Computed values

Within SevenNet-0 (machine-learned potential), SnSiC2 (space group P-4m2) (on the lattice of TiSiC2) is found to have a lowest Γ-point phonon frequency excluding acoustic modes (imaginary reported as negative) of 240.4 cm^-1. La2Co3AuSi4 (space group P-4m2) was studied in SevenNet-0 (machine-learned potential), where its lowest Γ-point phonon frequency excluding acoustic modes (imaginary reported as negative) equals 58.54 cm^-1. antiperovskite Cr3GaN (space group Pm-3m, #221) was studied in SevenNet-0 (machine-learned potential), where its lowest Γ-point phonon frequency excluding acoustic modes (imaginary reported as negative) equals 61.09 cm^-1. ordered GaSe0.75S0.25 (space group P3m1, #156) (under biaxial strain of -1.2% in the (0001) plane) was studied in SevenNet-l3i5+D3(BJ) (machine-learned potential), where its lowest Γ-point phonon frequency excluding acoustic modes (imaginary reported as negative) equals 16.86 cm^-1. Cd3Al (space group P-6m2, #187) was studied in PET-OMat-S (machine-learned potential), where its lowest Γ-point phonon frequency excluding acoustic modes (imaginary reported as negative) equals 17.15 cm^-1. ordered GaP0.375As0.375Sb0.25 (space group Pm, #6) was studied in GFN1-xTB (tight binding), where its lowest Γ-point phonon frequency excluding acoustic modes (imaginary reported as negative) equals 27.44 cm^-1. Within PET-OMat-S (machine-learned potential), ordered Ge0.75Sn0.25 (space group P6_3mc, #186) is found to have a lowest Γ-point phonon frequency excluding acoustic modes (imaginary reported as negative) of 35.42 cm^-1. ordered Si0.5Ge0.5 (space group P-3m1, #164) (under biaxial strain of +2.4% in the (0001) plane) was studied in DFT-PBEsol, where its lowest Γ-point phonon frequency excluding acoustic modes (imaginary reported as negative) equals 53.44 cm^-1. Within DFT-r2SCAN, Ge5Si3 (space group P3m1) (+1.5% biaxial strain in the (0001) plane) is found to have a lowest Γ-point phonon frequency excluding acoustic modes (imaginary reported as negative) of 60.96 cm^-1. Within MACE-MPA-0 (machine-learned potential), KCoSe2 (space group C2/c, #15) (remark: not the ground state) is found to have a lowest Γ-point phonon frequency excluding acoustic modes (imaginary reported as negative) of 43.73 cm^-1. ilmenite-type MgSiO3 was studied in DFT-PBEsol, where its lowest Γ-point phonon frequency excluding acoustic modes (imaginary reported as negative) equals 279.4 cm^-1. NaScMn4As4 (space group C2/m, #12) was studied in MACE-MPA-0 (machine-learned potential), where its lowest Γ-point phonon frequency excluding acoustic modes (imaginary reported as negative) equals -47.47 cm^-1. A freestanding sheet of ReSSe (constrained to the WSSe lattice) was studied in DFT-PBE, where its lowest Γ-point phonon frequency excluding acoustic modes (imaginary reported as negative) equals 152.8 cm^-1. ordered Ge0.75Si0.25 (space group P-4m2, #115) (strained +4.5% in shear between [100] and [001]) was studied in DFT-PBEsol, where its lowest Γ-point phonon frequency excluding acoustic modes (imaginary reported as negative) equals 80.61 cm^-1. CdHg2STe2 (space group P3m1) was studied in DFT-PBEsol, where its lowest Γ-point phonon frequency excluding acoustic modes (imaginary reported as negative) equals 17.97 cm^-1. Mg2PbSn2S5 (space group I4/mmm, #139) was studied in DFT-PBE, where its lowest Γ-point phonon frequency excluding acoustic modes (imaginary reported as negative) equals -104.7 cm^-1. Within PBE+D3(BJ), AlCl3 (space group C2/m, #12) (under biaxial strain of +0.75% in the (001) plane) is found to have a lowest Γ-point phonon frequency excluding acoustic modes (imaginary reported as negative) of 111.2 cm^-1, an average ε_∞ of 3.084 and a directionally averaged long-wavelength refractive index of 1.756. In the lab, unstrained AlCl3 (C2/m) shows a refractive index of 1.56 (at 589 nm). BN (space group Fmm2, #42) (uniaxial strain ∥ [010]: -2%) was studied in rev-vdW-DF2, where its lowest Γ-point phonon frequency excluding acoustic modes (imaginary reported as negative) equals 740.4 cm^-1. Within PET-OMAD-S (machine-learned potential), ordered In0.2Ga0.8N (space group R3m, #160) is found to have a lowest Γ-point phonon frequency excluding acoustic modes (imaginary reported as negative) of 65.63 cm^-1. Within MACE-MPA-0+D3(BJ) (machine-learned potential), CuAu-ordered GaAlN2 (space group P-4m2) is found to have a lowest Γ-point phonon frequency excluding acoustic modes (imaginary reported as negative) of 245.0 cm^-1. hcp Zn (space group P6_3/mmc, #194) (under biaxial strain of +1.5% in the (11-20) plane) was studied in vdW-DF, where its lowest Γ-point phonon frequency excluding acoustic modes (imaginary reported as negative) equals 101.7 cm^-1. Within PET-OMat-S (machine-learned potential), ordered Ga0.5Al0.5Sb (space group P-4m2, #115) (uniaxial strain ∥ [110]: +1%) is found to have a lowest Γ-point phonon frequency excluding acoustic modes (imaginary reported as negative) of 60.77 cm^-1. Within bond-order (force field), Cd3SeTe2 (space group P3m1) (at 6 GPa) is found to have a lowest Γ-point phonon frequency excluding acoustic modes (imaginary reported as negative) of 40.24 cm^-1. Within SevenNet-l3i5+D3(BJ) (machine-learned potential), Hf3PtS8 (space group P2/m, #10) is found to have a lowest Γ-point phonon frequency excluding acoustic modes (imaginary reported as negative) of 32.82 cm^-1. Pd3Al (space group Pm-3m, #221) (constrained to the Ni3Al lattice) was studied in DFT-r2SCAN, where its lowest Γ-point phonon frequency excluding acoustic modes (imaginary reported as negative) equals 223.2 cm^-1. Within PET-OMAD-S (machine-learned potential), HgIn (space group R-3m, #166) (under biaxial strain of +2.4% in the (0001) plane) is found to have a lowest Γ-point phonon frequency excluding acoustic modes (imaginary reported as negative) of 72.37 cm^-1. NbW2ReSe8 (space group Pmm2) was studied in GFN1-xTB (tight binding) (remark: doubtful: it relaxed to a cell whose proportions differ from the given one's by over 8%), where its lowest Γ-point phonon frequency excluding acoustic modes (imaginary reported as negative) equals 21.95 cm^-1. InGaAlAs3 (space group P3m1, #156) was studied in DFT-r2SCAN, where its lowest Γ-point phonon frequency excluding acoustic modes (imaginary reported as negative) equals 49.31 cm^-1. Within PBE+D3(BJ), InTe (space group P6_3/mmc, #194) (under biaxial strain of -2.4% in the (0001) plane) is found to have a lowest Γ-point phonon frequency excluding acoustic modes (imaginary reported as negative) of 17.71 cm^-1. InAs (under biaxial strain of -0.8% in the (001) plane) was studied in r²SCAN+D3(BJ), where its lowest Γ-point phonon frequency excluding acoustic modes (imaginary reported as negative) equals 215.8 cm^-1. ordered PdNiGe0.5Si1.5 (space group Pm, #6) was studied in PET-OMat-S (machine-learned potential), where its lowest Γ-point phonon frequency excluding acoustic modes (imaginary reported as negative) equals 97.51 cm^-1. A freestanding sheet of ordered TlCl0.5I0.5 (+6% in-plane biaxial strain) was studied in PET-OMAD-S (machine-learned potential), where its lowest Γ-point phonon frequency excluding acoustic modes (imaginary reported as negative) equals -57.00 cm^-1.